Computed values

With DFT-r2SCAN, we obtain for v_Al^0 in MgPt9Al2 [P4/mmm] (48 atoms per supercell) a mean density of states in a window of roughly ±0.4 eV centred on EF of 0.666 states/eV per atom.

With vdW-DF-cx, we obtain for La4H8BrCl3 [Pm] (remark: doubtful: it includes the strain energy of another functional's geometry) a ΔEf of -1.37 eV per atom.

With SCAN+rVV10, we obtain for the (010) surface plane of Ag2CuAl2 [Imm2] (7.5 Å thin film) a calculated band gap Eg of 0.00 eV.

With MACE-MPA-0 (machine-learned potential), we obtain for TaW2Mo [Imm2] a volume of 16.4 Å^3/atom.

With DFT-PBEsol, we obtain for As substituting for P (next to 3 Ru and 6 Zr) in ZrRuP [P31m] (1 in 9) (remark: doubtful: the average over energy may be far from the value at the Fermi level itself, and can even change the other way) a mean density of states in a window of roughly ±0.4 eV centred on EF of 0.517 states/eV per atom.

With HSE12, we obtain for the (11-20) surface plane of Tl2MnSnCl6 [R-3] (7.4 Å thin film) (remark: not the ground state) a magnetic moment per atom of 0.50 μB per atom.

Calculations on v_Y^0 (next to 12 Cu, 1 Mg and 3 Y) in MgY3Cu8 [Cm] (vs. pure elements, 36 atoms/cell) with vdW-DF2 (remark: doubtful: it includes the strain energy of another functional's geometry) yield an energy of formation of -0.25 eV.

With DFT-PBEsol, we obtain for the (100) surface plane of Pt2CuAl [I4/mmm] (4.0 Å thin film) a mean density of states in a window of roughly ±0.2 eV centred on EF of 0.416 states/eV per atom.

With WC, we obtain for LaYO3 [R-3] a volume of 15.8 Å^3/atom.

With DFT-PBEsol, we obtain for Mn_Rh^0 in Ca2MnRh3 [R-3m] (vs. pure elements, 36 atoms/cell) an energy of formation of 1.07 eV.

Calculations on P substituting for O in CuO [P42/mmc] (25% P) with WC yield a mean density of states in a window of roughly ±0.4 eV centred on EF of 0.321 states/eV per atom.

With DFT-r2SCAN, we obtain for Te_Ge in stannite-type Cu2HgGeS4 (1 in every 4 substituted) a lattice constant a of 5.515 Å, a unit-cell parameter c of 10.78 Å, a ⟨d⟩ from the doped site to its 4 NNs of 2.588 Å and a relative variation of the volume per atom of 2.984 %.

With r²SCAN+rVV10, we obtain for Ti substituting for Pb in rock-salt PbTe [Fm-3m] (1 in 16) a net spin magnetic moment per cell of 1.991 μB and a largest on-site spin moment of 1.788 μB.

Calculations on an isolated sheet of AlGeTe3 with DFT-HSE06 yield a WF of 5.36 eV.

With DFT-r2SCAN, we obtain for Mg3ZnHf4N8 [C2] an optical transition energy (median) of 6.761 eV and an enthalpy of mixing ΔH_mix from the I-42d end members ZnHfN2 and MgHfN2 of 0.520 meV/atom.

Calculations on HfNbAg2Ge4 [Imma] with r²SCAN+D3(BJ)-ATM yield a calculated band gap Eg of 0.00 eV.